the gas-phase dissociation CoCl2(NHMe2) → CoCl2 + HNMe2 by ωB97M-V//ωB97X-D3(BJ) (remark: not checked against measurements) → bond dissociation energy at 0 K 1.29 eV
β-Si3N4 [P63/m, hexagonal], C(N)-B(Si), charge -1, spin 1/2, on the N site with 3 Si at a mean 1.73 Å, about Cs symmetry, nucleus: B with 3 N at 1.62 Å and 1 C at 1.64 Å, part of the defect, 1.64 Å from the atom with the most spin by r2SCAN on HSE06 geometries (remark: in a test radical the isotropic part was over 25% off the all-electron value) → isotropic component of the boron-11 hyperfine interaction -27.9 MHz, b(¹¹B) (A∥ = a + 2b) 1.35 MHz
Cl-terminated Si0.5Ge0.5(100)-(2×1) surface with one Cl per dimer atom, etch step (*Ge)(*Si)SiCl2 + HCl(g) → (*Si)SiCl3 + *GeH (HCl breaking the Si-Ge back bond; once the site has reacted with 1 HCl), 1.22 nm² slab cell by r2SCAN+rVV10 (remark: includes the strain of a crowded layer; one random arrangement of the alloy; other bonds change too) → ZPE correction to the reaction energy (separated reactants → product) 0.03 eV
GaN [P63mc], ordered alloy with Al on 1 of 6 Ga sites, wurtzite structure, neutral Ga5AlN6 cell of symmetry P31m, in tension along [0001], other stresses relaxed by r²SCAN → strain energy at 13.6% tensile strain 200.2 meV/atom, strain energy at 15% tensile strain 235.4 meV/atom, strain energy at 17.5% tensile strain 289.7 meV/atom
hydroxylated α-cristobalite SiO2(101) surface with a single-silanol density of 4.9 OH/nm², etch step (*O)2(*S)SiF + CH3F(g) → (*O)(*S)SiF2 + *OCH3 (CH3F breaking the Si-O back bond; S in place of one of the site's O neighbours), 1.63 nm² slab cell by HSE06-D3(BJ)//r2SCAN+rVV10 (remark: not checked against measurements) → ΔE_rxn (separated reactants → product) 0.47 eV
a-InGaZnO4 (low density, 5.53 g/cc), Ga atom (neighbours O at 1.85, 1.89, 1.92 and 2.04 Å; H at 1.68 Å; nearest metal In at 2.98 Å; 1.68 Å from the defect) at an O vacancy holding one H (charge +1; as H on metal; the missing O was bonded to 3 In and 1 Ga; nearest metals Ga at 1.9 Å, In at 2.3 Å, In at 2.4 Å, In at 2.5 Å and In at 3.0 Å) by LAK ΔSCF on r2SCAN geometries (remark: not checked against measurements; a learned potential made the glass; without the cell's charged background, about 0.2 eV higher per unit of positive charge) → ΔBE(Ga 2p) relative to the Ga mean in the defect-free film -0.16 eV
adsorbed CH2CC on β-phase Mo2N(001) with a mixed Mo–N termination by rev-vdW-DF2 (remark: this method missed its lab check; the program warned about an electronic state) → formation energy (reference species: CH4(g), H2(g)) 2.46 eV
H-passivated Si(100)-2×1 with each dimer atom bonded to one H, reaction Ru(tmm)(CO)3 → Ru(tmm)(CO)2* + CO (Ru(tmm)(CO)3 = tricarbonyl(trimethylenemethane)ruthenium), surface cell area 1.18 nm², p = 10 Pa by transition-state theory on ωB97M-V//r2SCAN+rVV10 (remark: r2SCAN+rVV10 missed its lab check on sticking probabilities; with estimated vibrations) → Arrhenius activation energy of the reaction from the adsorbed state at 250 °C 1.60 eV, log k (base 10, k in s⁻¹) for the surface reaction from the adsorbed state at 250 °C -1.6, log10 k_r (reverse reaction, k_r in s⁻¹) at 250 °C 1.7, log10 of the reaction probability per impingement at T = 250 °C -14.9
SiH2I2* → SiHI2* + H* on Si-terminated TiSi(210) (b < c < a) by rev-vdW-DF2 (remark: not checked against measurements; a bond is so stretched that an adsorbate may be little more than its pieces) → surface reaction energy ΔE, each adsorbate in its own cell -0.22 eV
Cr adatom on a free-standing 1H-WSe2 monolayer with a V_Se2 column vacancy (top and bottom Se of the same column missing) by r2SCAN+rVV10 (remark: not checked against measurements; the top is a crossing of two electronic states; assumes that the spin changes freely) → barrier to cross the sheet from its landing position 2.42 eV
the 180° domain wall on (010) in polar orthorhombic (Pca21) HfO2, with the tetragonal pattern reversed and the polar layers in register, which is locally Pbca, at -3% biaxial strain across the polar axis by HSE06 on r2SCAN+rVV10 geometries (remark: not checked against measurements) → domain-wall energy -80.1 mJ/m², barrier for the whole domain wall to move one step, with oxygen crossing the cation plane 228.2 mJ/m²
aqueous-phase hydrolysis of the Si-O linkage by H3O⁺ in the Si(OSiH3)2(OH)-OSiH3 cluster representing SiO2, 3 additional explicit H₂O, etchant at 1 mol L⁻¹, associative reaction path by PBE0-D3(BJ)/SMD//B3LYP-D4 (remark: this method missed its lab check; a structure keeps a stray imaginary mode; probably too high, as the hydronium must stay beside the bond) → G(INT2, adduct) − G(separated reactants) at 25 °C 82.4 kJ mol⁻¹
Zn at the Σ11 (113)[1-10] symmetric tilt grain boundary in fcc Ir, substitutional solute on the Ir site, 8.16 atoms nm⁻² by r²SCAN → nearest-neighbor Zn-Ir distance (shortest) 2.53 Å, shortest Zn–Zn interatomic distance 2.72 Å, net Bader charge of the Zn solute atom 0.58 e, expansion normal to the boundary relative to the clean boundary -0.07 Å
amorphous fluorinated silicon oxide (SiOF) with 7 at.% fluorine (simulation cell Si36F8O68), one H2O molecule, at the bottleneck of one cell, in a ring of 8 Si and 8 O atoms, centered 1.72 Å from the nearest atom of the unperturbed glass, shortest contact H–F 1.91 Å by r2SCAN+rVV10 (remark: the glass is a bond-switching model) → jump distance 3.4 Å, greatest start-to-end displacement of an atom of the glass matrix in the activated hop 1.1 Å, diffusion barrier of that individual hop from its less stable site, with coarser settings 0.19 eV, hopping barrier for that one jump from its deeper minimum, using coarser settings 0.58 eV
substitutional Br at a site 2.5 Å below the Mo(111) surface by BEEF-vdW on rescaled rev-vdW-DF2 geometries (remark: the same calculation in rev-vdW-DF2 missed its lab check on pure metals) → ΔE for host + HBr(g) → host with Br replacing one Mo + ½ H2(g) + Mo(s) 4.43 eV, segregation energy relative to the equivalent site 5.2 Å below the surface (negative if this site is favored) 0.26 eV
atomic P adsorbed on Al/Ir-terminated IrAl(110) by rev-vdW-DF2 → shortest P–Ir bond length between adsorbate and surface 2.29 Å, shortest P–Al bond length between adsorbate and surface 2.81 Å
a 4-atom In cluster on monolayer h-BN, lowest form found, unreacted with the surface by PBEsol (remark: the same calculation in r2SCAN+rVV10 missed its lab check) → binding energy per atom relative to isolated adatoms (positive = bound) 1.23 eV, reaction energy for cluster(N) → cluster(N−1) + isolated adatom, all adsorbed 2.05 eV, cohesive energy per atom of the adsorbed cluster, including its bonding to the surface, vs. free atoms (positive = bound) 1.45 eV, energy required to break up into separate 2- and 2-atom clusters on the surface 2.13 eV
TiSi2 [Fddd, orthorhombic], C54-type structure, setting with b < a < c, [101] tensile loading, remaining stresses relaxed to zero by r²SCAN → effective elastic modulus of the slowest sound wave at tensile strain ε = 15% 16.4 GPa
gaseous AlMe2Ph by PBE0-D3(BJ) → minimum Al-C distance from the central atom to a ligand 1.953 Å, longest Al–C coordination distance at the Al center 1.956 Å, partial charge on the central Al from IAO population analysis 1.13 e, QTAIM charge on the central Al 2.30 e
bare Pnma-NiSi(010) (shortest cell edge along b), surface Ni atom (bonded to 6 Si, and to Ti of the adsorbate; 1.2 Å below the adsorbate-free surface's top heavy atom; one of 2 alike) beside reacted TiCl4 (split into Cl3Ti (on Ni and Si) and Cl (on Si)), adsorbate coverage of 0.89 per nm² by RPBE ΔSCF on r2SCAN+rVV10 geometries (remark: its lab check passed, but had no case like this; the thin slab distorts; the surface is metastable, as it has a lower form; other products may be lower) → Ni 2p3/2 relative binding energy (substrate line set to zero) -0.49 eV
SiF3I adsorbed on Si-terminated PtSi(011) (axes b < a < c) by rev-vdW-DF2 (remark: this method missed its lab check on binding energies) → ΔG of adsorption at 200 °C and a pressure of 10 Pa, harmonic adsorbate model 0.89 eV, ΔG of adsorption at 300 °C and a pressure of 10 Pa, harmonic adsorbate model 1.13 eV, ΔG of adsorption at 400 °C and a pressure of 10 Pa, harmonic adsorbate model 1.37 eV
tin–bismuth neutral-atom pair in isolation, pair energy minus the sum of the isolated-atom energies, lowest state found by scalar-relativistic MP2 (remark: not checked against measurements; lacks spin-orbit coupling, which matters here) → interatomic potential at 1.2 Å 150.3 eV, interatomic potential at 1.3 Å 97.15 eV, interatomic potential at 1.4 Å 63.17 eV, interatomic potential at 1.5 Å 41.11 eV, interatomic potential at 1.6 Å 26.54 eV, interatomic potential at 1.8 Å 10.22 eV
C on O's site near the interface of amorphous SiO2 on amorphous InGaZnO4 (model 2), 6.6 Å into the amorphous InGaZnO4 from interface 1 by r²SCAN (remark: one site in one model; one charge is only metastable; includes a wider rearrangement of the stack; an unsure charge correction; the same calculation in HSE06 missed its lab check) → +4/+3 CTL referenced to the VBM of amorphous InGaZnO4 3.34 eV
an isolated pair of neutral Ne and La atoms, lowest electronic state found, relative to the separate atoms by scalar-relativistic CCSD(T) (remark: not checked against measurements) → interatomic potential at 2 Å 2.059 eV, interatomic potential at 2.2 Å 1.053 eV, interatomic potential at 2.4 Å 0.540 eV, interatomic potential at 2.6 Å 0.318 eV, interatomic potential at 2.8 Å 0.214 eV, interatomic potential at 3 Å 0.156 eV